tetragonal Li₄Fe₄As₃Bi (P4mm, #99), -1.6% uniaxial strain along [001]; MACE-MPA-0 (machine-learned potential); energy relative to the unstrained cell 1.024 meV/atom; uniaxial stress, positive in tension -1.289 GPa
rhombohedral Sc₂InGaO₆ (R3, #146), -1.5% uniaxial strain along [11-20]; GGA-PBE; energy relative to the unstrained cell 1.741 meV/atom; uniaxial stress, positive in tension -2.983 GPa
rhombohedral GaAlPSb (R3m, #160), -1.5% biaxial strain in the (10-10) plane; GGA-PBE; energy relative to the unstrained cell 4.633 meV/atom; mean in-plane stress, positive in tension -2.012 GPa
rhombohedral SnGeSi₈ (R3m, #160), +1.5% biaxial strain in the (0001) plane; PET-OMAD-S (machine-learned potential); energy relative to the unstrained cell 4.941 meV/atom; mean in-plane stress, positive in tension 2.395 GPa
triclinic In₂Ga₄ScAlSe₁₂ (P1, #1), -0.75% biaxial strain in the (010) plane; PBEsol0 (remark: doubtful: it includes the strain energy of another functional's geometry); energy relative to the unstrained cell -0.014 meV/atom
tetragonal Sr₂TiTaO₆ (P4/mmm, #123), +4.5% shear strain between [110] and [001]; PET-OMat-S (machine-learned potential); energy relative to the unstrained cell 6.325 meV/atom; shear stress 3.492 GPa
monoclinic Hf₂CuAl₃ (Cm, #8), -3% biaxial strain in the (001) plane, other dimensions held; GGA-PBEsol (remark: doubtful); energy relative to the unstrained cell 31.92 meV/atom
monoclinic GeSi₅ (C2/m, #12), -1% uniaxial strain along [001]; GGA-PBE; energy relative to the unstrained cell 1.271 meV/atom; uniaxial stress, positive in tension -1.954 GPa
hexagonal CoCu (P6₃/mmc, #194), +1.5% biaxial strain in the (0001) plane, other dimensions held; MACE-MPA-0 (machine-learned potential); energy relative to the unstrained cell 7.097 meV/atom; mean in-plane stress, positive in tension 6.325 GPa
rhombohedral GaAlSb₂ (R3m, #160), -0.75% uniaxial strain along [0001]; SevenNet-l3i5 (machine-learned potential); energy relative to the unstrained cell 0.283 meV/atom; uniaxial stress, positive in tension -0.403 GPa
hexagonal WRh₃ (P6₃/mmc, #194), -2% biaxial strain in the (0001) plane; SevenNet-l3i5 (machine-learned potential); energy relative to the unstrained cell 17.20 meV/atom; mean in-plane stress, positive in tension -9.963 GPa
Mo6Al7 (R-3m), +1.6% uniaxial strain along [11-20], other dimensions held; SevenNet-0 (machine-learned potential); energy relative to the unstrained cell 0.760 meV/atom; uniaxial stress, positive in tension 2.591 GPa
Pt4CuAl10 (I4/mmm), +2.4% uniaxial strain along [110], other dimensions held; EAM (force field); energy relative to the unstrained cell 3.004 meV/atom; uniaxial stress, positive in tension 2.142 GPa
trigonal HfAsI (P3m1, #156), -2% biaxial strain in the (0001) plane; PBE+D3(BJ); energy relative to the unstrained cell 7.846 meV/atom; mean in-plane stress, positive in tension -2.358 GPa
L10 AuCu, -2% biaxial strain in the (001) plane; GGA-PBE (remark: doubtful: the k-mesh, or the interpolation on it, may be too coarse); energy relative to the unstrained cell 3.538 meV/atom; mean in-plane stress, positive in tension -1.757 GPa
hexagonal MgCuO₂ (P6̄m2, #187), +2% biaxial strain in the (0001) plane, other dimensions held; LDA (remark: doubtful); energy relative to the unstrained cell 8.182 meV/atom
rhombohedral GeSc₂TiO₆ (R3, #146), +2% biaxial strain in the (0001) plane, other dimensions held; PET-OMAD-S+D3(BJ) (machine-learned potential); energy relative to the unstrained cell 11.73 meV/atom; mean in-plane stress, positive in tension 7.884 GPa
orthorhombic AuAgHg₂ (Pmm2, #25), -2.25% biaxial strain in the (001) plane; GGA-PBEsol (remark: doubtful); energy relative to the unstrained cell 6.156 meV/atom
MoTe2, sheet, +4% biaxial strain in its plane; GGA-PBEsol; energy relative to the unstrained cell 35.49 meV/atom; mean in-plane stress, positive in tension 3.800 N/m
tetragonal Li₂CdSiS₄ (I4̄, #82), -3% uniaxial strain along [001]; r²SCAN; energy relative to the unstrained cell 1.563 meV/atom; uniaxial stress, positive in tension -0.739 GPa
orthorhombic HfO₂ (hafnium oxide) (Pca2₁, #29), +1.5% biaxial strain in the (001) plane, other dimensions held; GGA-PBEsol; energy relative to the unstrained cell 8.130 meV/atom; mean in-plane stress, positive in tension 7.840 GPa
orthorhombic BaCu₃O₄ (Cmmm, #65), +3.6% shear strain between [100] and [001]; SevenNet-l3i5 (machine-learned potential); energy relative to the unstrained cell 1.241 meV/atom; shear stress 0.708 GPa
ScSbSeTe₂, sheet, +2.4% biaxial strain in its plane; GGA-PBEsol; energy relative to the unstrained cell 7.653 meV/atom; mean in-plane stress, positive in tension 1.815 N/m
rhombohedral Ge₃Si₃N₈ (R3, #146), +1.6% biaxial strain in the (0001) plane, other dimensions held; LDA (remark: doubtful); energy relative to the unstrained cell 8.771 meV/atom
tetragonal Fe₂Co₃Ni₃ (P4̄m2, #115), +1.5% shear strain between [110] and [001]; PET-OMat-S (machine-learned potential); energy relative to the unstrained cell 1.068 meV/atom; shear stress 2.075 GPa
orthorhombic BaZnF₄ (barium zinc fluoride) (Cmc2₁, #36), +1% uniaxial strain along [100], other dimensions held; r²SCAN; energy relative to the unstrained cell 0.615 meV/atom; uniaxial stress, positive in tension 1.323 GPa
tetragonal Nb₂Cr₂CN (P4mm, #99), +1.5% uniaxial strain along [100]; PET-OMAD-S (machine-learned potential); energy relative to the unstrained cell 2.089 meV/atom; uniaxial stress, positive in tension 3.918 GPa
monoclinic TiS₃ (titanium trisulfide) (P2₁/m, #11), +1.5% biaxial strain in the (001) plane; GFN1-xTB (tight binding) (remark: doubtful); energy relative to the unstrained cell 3.365 meV/atom; mean in-plane stress, positive in tension 2.152 GPa
orthorhombic Ta₃NbO₁₀ (Pmm2, #25), +4.5% uniaxial strain along [001]; PET-OMat-S (machine-learned potential); energy relative to the unstrained cell 16.69 meV/atom; uniaxial stress, positive in tension 6.409 GPa
trigonal AuCuGe₂ (P3̄m1, #164), -1% biaxial strain in the (10-10) plane; PET-MAD-S 1.6 (machine-learned potential); energy relative to the unstrained cell 1.486 meV/atom; mean in-plane stress, positive in tension -1.334 GPa
orthorhombic TaNb₃N₄ (Pmm2, #25), +4.5% biaxial strain in the (001) plane, other dimensions held; GGA-PBEsol; energy relative to the unstrained cell 104.2 meV/atom; mean in-plane stress, positive in tension 31.72 GPa
tetragonal ZrSiO₄ (zirconium silicate) (I4₁/amd, #141), -0.75% biaxial strain in the (001) plane; PET-OMat-S (machine-learned potential); energy relative to the unstrained cell 1.371 meV/atom; mean in-plane stress, positive in tension -2.660 GPa